Simulation summary

r2SCAN+rVV10 run on Lu2SbO2 in I4/mmm, tetragonal finished: total magnetic moment per atom = 0.00 μ_B/atom
r²SCAN run on Sc2PS in R-3m, rhombohedral finished: total magnetic moment per atom = 0.00 μ_B/atom
r²SCAN run on TiNiP in Pnma, orthorhombic finished: total magnetic moment per atom = 0.00 μ_B/atom
r2SCAN+rVV10 run on SrB6O10 in Cm finished: total magnetic moment per atom = 0.00 μ_B/atom
vdW-DF-cx run on rock-salt SnSe in Fm-3m finished: total magnetic moment per atom = 0.00 μ_B/atom
r²SCAN run on Pd3Sn2S2 in R-3m finished: total magnetic moment per atom = 0.00 μ_B/atom
r²SCAN run on CsAlF4 in P-62m, hexagonal finished: total magnetic moment per atom = 0.00 μ_B/atom
r2SCAN+rVV10 run on PtGaO2 in R-3m, rhombohedral finished: total magnetic moment per atom = 0.00 μ_B/atom
r²SCAN run on LaNiP in P63/mmc finished: total magnetic moment per atom = 0.00 μ_B/atom
r2SCAN+rVV10 run on CuI in Cmcm, orthorhombic finished: total magnetic moment per atom = 0.00 μ_B/atom
HSE run on FrLaO2 in I-42d finished: total magnetic moment per atom = 0.00 μ_B/atom
r2SCAN+U run on Li9Cr2F15 in Cm (remark: the magnetic order is undecided) finished: total magnetic moment per atom = 0.23 μ_B/atom
optB86b-vdW run on InCl in Cmcm, orthorhombic finished: total magnetic moment per atom = 0.00 μ_B/atom
r2SCAN+rVV10 run on InS in P4122, tetragonal finished: total magnetic moment per atom = 0.00 μ_B/atom
r²SCAN run on BaBNF2 in P321, trigonal finished: total magnetic moment per atom = 0.00 μ_B/atom
GGA-PBE run on MgHg2Se2S in Cmc21, orthorhombic finished: total magnetic moment per atom = 0.00 μ_B/atom
r²SCAN run on MgHf in P4/nmm, tetragonal finished: total magnetic moment per atom = 0.00 μ_B/atom
vdW-DF-cx run on SbSeBr in Pnma, orthorhombic finished: total magnetic moment per atom = 0.00 μ_B/atom
r2SCAN+rVV10 run on Li3AuSe2 in R-3c finished: total magnetic moment per atom = 0.00 μ_B/atom
r2SCAN+rVV10 run on BaPoO3 in P21/m, monoclinic finished: total magnetic moment per atom = 0.00 μ_B/atom
r2SCAN+rVV10 run on LiYSe2 in P3m1, trigonal finished: total magnetic moment per atom = 0.00 μ_B/atom
r²SCAN run on Li5SbSe in P4/mmm, tetragonal finished: total magnetic moment per atom = 0.00 μ_B/atom
vdW-DF3-opt2 run on ZrTe2Se in P21/m finished: total magnetic moment per atom = 0.00 μ_B/atom
r²SCAN run on ScNbGaC in P-6m2, hexagonal finished: total magnetic moment per atom = 0.00 μ_B/atom
r2SCAN+rVV10 run on Cs2KBiCl6 in Fm-3m finished: total magnetic moment per atom = 0.00 μ_B/atom
r²SCAN run on Ca2ReOs3 in P63/mmc, hexagonal (remark: the magnetic order is undecided) finished: total magnetic moment per atom = 0.12 μ_B/atom
r2SCAN+rVV10 run on Cd2SiTe4 in I-4, tetragonal finished: total magnetic moment per atom = 0.00 μ_B/atom
r2SCAN+D4 run on Ag4ICl5 in C2/m, monoclinic finished: total magnetic moment per atom = 0.00 μ_B/atom
GGA-PBEsol run on BaCaPd in I4mm, tetragonal finished: total magnetic moment per atom = 0.00 μ_B/atom
r²SCAN run on CaTa4O11 in P6322 finished: total magnetic moment per atom = 0.00 μ_B/atom
r2SCAN+rVV10 run on r-BS in R-3m finished: total magnetic moment per atom = 0.00 μ_B/atom
r²SCAN run on DyPt2Ga2 in P4/nmm (remark: 4f moments left out) finished: total magnetic moment per atom = 0.00 μ_B/atom